Calculated properties

Sc-doped antipolar orthorhombic Pbca Hf$_{0.5}$Zr$_{0.5}$O$_{2}$ with 6.25% Sc on the cation sites and 1.56% charge-compensating O vacancies on the O sites, lattice-matched to the polar phase's (001) plane under -2% biaxial strain, own minimum-energy orientation, cation disorder from a single Hf$_{15}$Zr$_{15}$Sc$_{2}$O$_{63}$ SQS by HSE06 on r2SCAN+rVV10 geometries (remark: not checked against measurements) -> film energy relative to the polar orthorhombic phase (Pca2_1) film -42.7 meV per formula unit
Ca-doped antipolar orthorhombic Pbca Hf$_{0.5}$Zr$_{0.5}$O$_{2}$ with 3.12% Ca on the cation sites and 1.56% charge-compensating O vacancies on the O sites, lattice-matched to the polar phase's (001) plane under 0% biaxial strain, own minimum-energy orientation, cation disorder from a single Zr$_{16}$Hf$_{15}$CaO$_{63}$ SQS by r2SCAN+rVV10 (remark: not checked against measurements) -> film energy relative to the polar orthorhombic phase (Pca2_1) film -13.3 meV per formula unit
HfO$_{2}$ in the monoclinic P21/c phase, on a (001) polar-phase template at 0% epitaxial strain, each phase in its own minimum-energy orientation by r2SCAN+rVV10 (remark: not checked against measurements) -> film energy relative to the polar orthorhombic phase (Pca2_1) film -38.9 meV per formula unit
HfO$_{2}$:Ba (Pca2₁, 3.12% cation-site substitution, 1.56% of O sites vacant for charge balance), lattice-matched to the polar phase's (111) plane under -1% biaxial strain, own minimum-energy orientation, cation disorder from a single Hf$_{31}$BaO$_{63}$ SQS by DFT-r2SCAN (remark: not checked against measurements) -> film energy relative to the polar orthorhombic phase (Pca2_1) film 0.0 meV per formula unit